Formula & Space group & Theory & Remark & Pugh's ratio B/G & Longitudinal acoustic velocity [km/s] & Transverse acoustic velocity [km/s] & Average sound velocity [km/s] & Debye temperature T$_D$ [K] & Minimum lattice thermal conductivity [W/mK] \\
\hline
V$_2$WRu & P4/mmm & DFT-r2SCAN & metallic, and in good metals electrons carry most of the heat & 2.34 & 6.03 & 3.15 & 3.52 & 436 & 1.2 \\